LDA gives Al5Ni2TaTi2 in P4/mbm, #127 an average DOS within approximately ±0.4 eV of the Fermi level of 0.641 states/eV per atom. rev-vdW-DF2 gives CaCu2Ge in P63/mmc, #194 an average DOS within approximately ±0.4 eV of the Fermi level of 0.369 states/eV per atom. vdW-DF-C09 predicts that Bi_{Pb} (site 2 of 2) in IrLiO6Pb2 in R3, #146 (substitution level 1/8) has an average DOS within approximately ±0.4 eV of the Fermi level of 0.377 states/eV per atom. HISS gives neutral Vac_{W} (site 1 of 2) in MoSi10Ta2W2 in Fmm2, #42 (45-atom host supercell) an average DOS within approximately ±0.4 eV of the Fermi level of 0.203 states/eV per atom. PBEsol gives Nb18S17Se in R3m, #160 an average DOS within approximately ±0.4 eV of the Fermi level of 0.582 states/eV per atom. BEEF-vdW gives Ta4Mn5NbNi2 in C2/m an average DOS within approximately ±0.4 eV of the Fermi level of 1.078 states/eV per atom. r²SCAN+D3(BJ) predicts that Al_{Nb} in 2H-NbSe2 in P63/mmc, #194 (substitution level 1/8) (remark: doubtful: the cells may differ in a second way, such as a distortion that only some of them made, so their differences needn't come from the stated change) has an average DOS within approximately ±0.4 eV of the Fermi level of 0.566 states/eV per atom. HSE06 gives Bi substituting for Sb in Cu5Sb in C2/m (1 in 6) an average DOS within approximately ±0.4 eV of the Fermi level of 0.202 states/eV per atom.